DFT results

monoclinic zirconium dioxide in P21/c, complex of an aluminum dopant on a zirconium site and a fluorine dopant on an oxygen site, charge +1, spin 1/2, on the O site with 3 Zr at a mean 2.09 Å, about C1 symmetry, nucleus: O with 1 Al at 1.93 Å and 3 Zr at 2.24 to 2.77 Å, 2.38 Å from the atom with the most spin | HSE06 (remark: a lower, rearranged state exists) | N_p↑ − N_p↓ in the atom's PAW sphere 0.173 electrons
aluminum nitride (AlN), complex of a carbon dopant on a nitrogen site and a calcium dopant on an aluminum site, charge +1, spin 1/2, about Cs symmetry, nucleus: N with 3 Al at 1.90 to 1.94 Å and 1 Ca at 2.23 Å, with the most spin | HSE06 (remark: this charge is never the stable one) | N_p↑ − N_p↓ in the atom's PAW sphere 0.486 electrons
h-BN in P63/mmc, Al on B's site next to N on B's site, at the measured lattice, charge +1, spin 1/2, about C1 symmetry, nucleus: N with 1 N at 1.40 Å and 2 B at 1.47 to 1.52 Å, 1.4 Å from the atom with the most spin | HSE06 | N_p↑ − N_p↓ in the atom's PAW sphere 0.049 electrons
zircon-type hafnium silicate, complex of a silicon antisite on the hafnium site and a silicon antisite on the hafnium site, charge +2, spin 1, about C1 symmetry, nucleus: O with 1 Si at 1.63 Å and 2 Hf at 2.12 to 2.33 Å, 4.45 Å from the atom with the most spin | HSE06 | N_p↑ − N_p↓ in the atom's PAW sphere 0.051 electrons